HSE06-D3//r²SCAN+rVV10 gives CH2 adsorbed on the α-cristobalite SiO2 (101) surface (4.9 single silanols nm⁻²) (coverage 0.61 per nm², reacted: CH3 (with H from the surface, on O)) (remark: the same calculation in r2SCAN+rVV10 missed its lab check; other products may be lower) a reactive adsorption energy E_ads vs. gas-phase adsorbate (more negative = stronger binding) of -3.96 eV.

rev-vdW-DF2//r²SCAN+rVV10 predicts that acetylacetone (enol) adsorbed on hydroxylated monoclinic HfO2(001), with 7.6 bridging OH per nm² (coverage 0.95 per nm², reacted: split into C5H7O2 (on Hf) and H (on O), 1 O-H bond opened) (remark: not checked against measurements; other products may be lower) has a reactive adsorption energy E_ads vs. gas-phase adsorbate (more negative = stronger binding) of -1.14 eV.

r²SCAN+rVV10 gives Si(100)-(2×1) with one H on each dimer atom and adsorbed Cl2 (coverage 0.85 per nm², reacted: split into 2 × Cl (on Si), 1 Cl-Cl bond opened) (remark: not checked against measurements; other products may be lower) a reactive adsorption energy E_ads vs. gas-phase adsorbate (more negative = stronger binding) of -3.66 eV.